Simulation summary

1. missing O atom with S added, near the boundary of amorphous SiO2 on amorphous InGaZnO4 (model 2), 0.5 Å into the amorphous InGaZnO4 from interface 1: HSE06 hybrid DFT (remark: one site in one model; shallow levels aren't counted; includes a wider rearrangement of the stack) preferred charge state for a Fermi level at the valence band top of amorphous InGaZnO4 3 e, q(EF = E_CBM), a-InGaZnO4 0.00 e
2. an O vacancy with added N near the interface of amorphous Al2O3 on amorphous InGaZnO4, 0.2 Å into the amorphous InGaZnO4 from interface 1: TASK (remark: one site in one model; shallow levels aren't counted; includes a wider rearrangement of the stack) preferred charge state for a Fermi level at the valence band top of amorphous InGaZnO4 4 e, q(EF = E_CBM), a-InGaZnO4 -1 e